Computed values

r2SCAN+SOC run on ordered W0.25Mo0.75 [Pm-3n, cubic], neutral Mo on the W site, 32-atom cell, W-rich (remark: doubtful: it includes the strain energy of another functional's geometry) finished: formation energy = -0.11 eV
HSE run on Ti4Nb3 [P21/m, monoclinic], neutral missing Nb atom (site 1 of 3), 28-atom cell, Nb-rich (remark: doubtful: it includes the strain energy of another functional's geometry) finished: formation energy = 1.98 eV